At the r²SCAN+U level, the (11-1) surface of MnFe(BO3)2 (P-1) (ending in 2 O over MnFeB2O2) shows a surface energy of 0.74 J/m2.
According to r2SCAN, a dilute Bi solute in Ta2GaC MAX phase (#194) (remark: it replaces Ga; with a chemical potential of -0.21 eV for the replaced atom) has a heat of solution from its element of 1.99 eV.
At the r²SCAN with HSE06 band edges level, the N_O defect in aluminum vanadate (#82) shows a unpaired electrons (charge +1) of 2, a unpaired electrons (charge 0) of 1 and a unpaired electrons (charge -1) of 0.00.
According to PBE0, the (Al_Hf + Ta_Hf) complex in o-hafnium oxide (#29) (remark: some electrons of Al_Hf–Ta_Hf(-3) may be the host's own) has a binding energy (positive if they attract) (Al_Hf(-1) + Ta_Hf(-2) → Al_Hf–Ta_Hf(-3)) of -0.05 eV.
At the HSE06 level, the V_Sb defect in ordered In0.75Al0.25Sb (#215) (remark: further charges may be stable) shows a transition level above valence band (+3/+1) of 0.07 eV, a transition level below conduction band (+3/+1) of 0.77 eV, a transition level above valence band (+1/-1) of 0.61 eV and a transition level below conduction band (+1/-1) of 0.23 eV.
According to r2SCAN, the filled beta-manganese Mo3Co2N (110) surface (2 Mo termination above Co2N) has a work function of 4.15 eV.
According to r2SCAN, the V_Y^{0} defect in Y2AlGe3 (#62) (site 4c at 0.17 0.25 0.41, Y-rich) has a defect formation energy of 2.86 eV.
At the r2SCAN level, ilmenite-type zinc metagermanate shows a theoretical least direct gap of 3.36 eV.
At the r2SCAN level, the Sr5Ta5O17 (100) surface (#58) (half a layer of O termination above Sr5Ta5O5) shows a work function of 3.49 eV.
According to r²SCAN with HSE06 band edges, the C_N defect in ordered Ga0.25Al0.75N (#215) (in the growth that favours it most) has a formation energy with Fermi level in mid gap of 2.99 eV.
At the r²SCAN with HSE06 band edges level, the Ge_Sc defect in ScGeSbO6 (#102) (in the growth that favours it most) (remark: further charges may be stable) shows a formation energy with Fermi level in mid gap of -0.57 eV.
At the HSE06 level, the pyrite-type magnesium peroxide (110) surface (O termination above Mg2O2, from the bulk band edges) shows an ionization energy of 7.25 eV.
According to r²SCAN with HSE06 band edges, the P_Si defect in magnesium metasilicate ilmenite has a zero phonon line (hole capture at charge -1) of 5.72 eV, a relaxation energy (hole capture at charge -1) of 1.80 eV, a mean phonon energy (hole capture at charge -1) of 79 meV, a lower bound on the Huang Rhys factor (hole capture at charge -1) of 22.8, a classical barrier to nonradiative capture (hole capture at charge -1) of 2.13 eV and an emission peak if radiative (hole capture at charge -1) of 3.92 eV.
At the r²SCAN+rVV10 with HSE06 band edges level, the In_Zn defect in zinc telluride (#216) (in the growth that favours it most) shows a formation energy with Fermi level at valence band top (charge +1) of -0.61 eV and a formation energy with Fermi level at valence band top (charge -1) of 3.15 eV.
At the r²SCAN with HSE06 band edges level, the F_O defect in Al11O15N (#1) (site 1a at 0.5 1.0 0.25, in the growth that favours it most) (remark: further charges may be stable) shows a formation energy with Fermi level in mid gap of -0.28 eV.
At the r²SCAN with HSE06 band edges level, the Co_Mg defect in antiperovskite Mg3BiN (in the growth that favours it most) shows a formation energy with Fermi level at valence band top (charge +2) of 1.93 eV, a formation energy with Fermi level at valence band top (charge +1) of 1.54 eV, a formation energy with Fermi level at valence band top (charge 0) of 1.57 eV and a formation energy with Fermi level at valence band top (charge -1) of 2.42 eV.
According to r²SCAN+rVV10, ZnSb2O3Cl2 (#62) has a layer electron affinity of 4.39 eV, a layer thickness between outermost nuclei of 9.40 Å, a layer spacing in the crystal of 8.49 Å and a shortest contact between layers of 3.05 Å.
According to HSE06, the (Cu_Zn + V_Zn) complex in B4 zinc oxide has a binding energy (positive if they attract) (Fermi level at the valence band's top) of 0.19 eV, a binding energy (positive if they attract) (Fermi level at mid-gap) of 0.27 eV, a binding energy (positive if they attract) (Fermi level at the conduction band's bottom) of 0.27 eV and a binding energy (positive if they attract) (between neutral defects) of 0.35 eV.
At the r²SCAN with HSE06 band edges level, O vacancy in BaZn(CO3)F2 (P63/m) (remark: further charges may be stable) shows a zero phonon line (electron capture at charge +2) of 4.13 eV, a relaxation energy (electron capture at charge +2) of 3.45 eV, a mean phonon energy (electron capture at charge +2) of 26 meV, a lower bound on the Huang Rhys factor (electron capture at charge +2) of 131.6 and a classical barrier to nonradiative capture (electron capture at charge +2) of 0.03 eV.
At the HSE06 level, the Ba3NF3 (001) surface (#11) (F termination above Ba, from the bulk band edges) shows an electron affinity of -0.01 eV.
According to r2SCAN, the (011) surface of Ba2Ru7O18 (P-1) (ending in O (out of 3 O) over O, Ru, 2 O (out of 3 O) and Ru) has a theoretical gap at face of 0.00 eV.
At the r2SCAN level, the TcP3 (100) surface (#62) (P termination above Tc) shows an outer atoms move out from slab middle (P) of -0.02 Å.
According to r2SCAN, the C14 NdRe2 (10-11) surface (NdRe termination above Nd) has a work function of 2.69 eV.
According to r²SCAN with HSE06 band edges, the Si_i defect in benitoite-type BaSi4O9 has a transition level above valence band (+4/+2) of 1.73 eV, a transition level below conduction band (+4/+2) of 4.46 eV, a transition level above valence band (+2/+1) of 2.95 eV, a transition level below conduction band (+2/+1) of 3.23 eV, a transition level above valence band (+1/0) of 4.57 eV and a transition level below conduction band (+1/0) of 1.61 eV.